DFT results

r²SCAN run on interstitial boron atom at the commensurate interface between tetragonal MoSi2(110) and the N-terminated (0001) surface of WC-type TaN, energetically preferred site, 0.71 nm² of interface per solute atom, 4:9 surface cells matched at 0.1°, mismatch strain of 2.8% and 2.5% taken up by TaN (remark: an idealized interface, with no sites tried inside the TaN) finished: d_min(B-N) at the B solute = 1.40 Å, atoms-in-molecules (AIM) charge of the B solute atom = 0.50 e, Voronoi volume V_V of solute B = 12.1 Å³